Cl at the Σ5 (310)[001] symmetric tilt grain boundary in bcc Mo, one solute atom per 0.78 nm²; r2SCAN (remark: not checked against measurements); free surface segregation energy E_seg (bulk Mo substitutional reference, as-cleaved solute site, exothermic negative): -6.31 eV